DFT results

According to r2SCAN, a platinum-on-silicon substitution in 3C-SiC (overall spin moment 0 μB when the defect charge is +2, 1 μB when it is +1) (remark: the same atoms are lower as another defect; such values missed their lab check) has a Franck–Condon energy E$_{FC}$ in final charge state +2, from the ground-state geometry of initial charge state +1 of 0.25 eV, a Huang–Rhys factor in charge state +2, starting from the geometry of charge state +1 of 3.8, an effective harmonic phonon energy of the q = +2 potential energy curve in the +2/+1 configuration coordinate diagram of 54 meV, a Franck–Condon energy E$_{FC}$ in final charge state +1, from the ground-state geometry of initial charge state +2 of 0.26 eV, a Huang–Rhys factor in charge state +1, starting from the geometry of charge state +2 of 3.7 and an effective harmonic phonon energy of the q = +1 potential energy curve in the +2/+1 configuration coordinate diagram of 57 meV.